Calculated properties

sapphire (alumina), substitutional bismuth on the aluminum site, charge +1, spin 1/2, about C3 symmetry, nucleus: Al with 6 O at 1.84 to 2.01 Å, 2.93 Å from the atom with the most spin by PBEsol on HSE06 geometries => ²⁷Al quadrupolar coupling constant 3.78 MHz, N↑ − N↓ in the atom's Voronoi cell -0.001 electrons
wurtzite aluminum nitride, substitutional titanium on the aluminum site complexed with substitutional carbon on the nitrogen site, charge +1, spin 1/2, about C3v symmetry, nucleus: Al with 4 N at 1.89 to 1.90 Å, 4.32 Å from the atom with the most spin, mean of 6 alike by HSE06 (remark: the sign means little, as η is near 1) => ²⁷Al quadrupolar coupling constant 1.20 MHz, η_Q 1